First-principles data

Calculations on a surface Ru atom (bonded to 9 Ru, and to O of the adsorbate; level with the adsorbate-free surface's top heavy atom) beside intact adsorbed tBuOH on uncovered (0001) face of ruthenium (θ = 0.99 nm⁻²) with r2SCAN on r2SCAN+rVV10 geometries yield a Bader charge of Ru (ground state) of 0.12 e and a Bader charge of Ru (with the core hole, counting its charge) of -0.17 e.